{"formula": "hexagonal LaCo", "sg": "P63/mmc", "case": "neutral missing La atom, simulation box of 32 atoms", "xc": "DFT (PBEsol)", "average outward relaxation of the first-neighbor shell around the defect [Å]": 0.086, "maximum host-atom displacement Δr_max [Å]": 0.316}